Computed values

| Formula | Space group | Case | Functional | Result |
|---|---|---|---|---|
| Ag2CrOF4 | Cmc21, #36 | - | PBE+U | calculated band gap on the k-point mesh, which may exceed the true gap (0 if below 0.1 eV) 0.00 eV |
| orthorhombic perovskite BaTiO3 | - | +1.5% strain along [001], no Poisson relaxation | PBEsol | average distance from each atom to its closest neighbor 2.069 angstrom; shortest O–X distance (X in the first shell) 1.856 angstrom; longest center-to-vertex distance in the O coordination polyhedron 1.990 angstrom |